Calculated properties

wurtzite aluminum phosphide (P6_3mc), (11-20)-oriented surface, 7.7 Å film | WC | VBM depth below vacuum 5.9 eV
antifluorite magnesium stannide (Fm-3m), (110)-oriented surface, 7.1 Å film | r²SCAN | work function φ 4.1 eV
AgCu3As4S4 (Pm), neutral vacant sulfur site (site 2 of 4), 24-atom cell, from the pure elements | PBE (remark: doubtful: it includes the strain energy of another functional's geometry) | ΔE_f 1.7 eV
ordered Cd0.5Zn0.5Te (Pmn2_1), (100)-oriented surface, 9.0 Å film | RPBE | VBM depth below vacuum 5.3 eV
ordered Ta0.5Nb0.5C (P4/mmm) | LAK | density of states within about 0.4 eV of the Fermi energy 0.318 states/eV per atom
copper(I) sulfate (Fddd), freestanding sheet, 1 layer | rVV10 | cleavage energy E_cl 0.5 J/m²
TiMoN2 (P-3m1), (10-10) surface, 12.2 Å film | PBEsol (remark: doubtful: it includes the strain energy of another functional's geometry) | γ_surf 2.3 J/m²
CsCrS2 (R-3m) | HSE06 | maximum spin magnetic moment on a single atom 2.956 μB
NbNiSi (P4_2/mmc), (101)-oriented surface, 9.9 Å film | AM05 | density of states within about 0.2 eV of the Fermi energy 0.941 states/eV per atom
TiMoAl6 (C2/m), neutral vacant aluminum site (next to 8 Al, 3 Mo and 1 Ti), 24-atom cell | r²SCAN | density of states within about 0.4 eV of the Fermi energy 0.380 states/eV per atom
AlGaN2 (P-4m2) | PBE0 | calculated lowest direct band-gap energy E_dir 4.776 eV
β-indium monoselenide, substitutional sulfur on the selenium site, 1 in 16 | r²SCAN+D3(BJ) | lattice constant a 4.013 Å | unit-cell parameter c 16.92 Å | mean dopant–neighbour distance over the 3 closest atoms 2.543 Å | relative change in volume per atom -0.645 %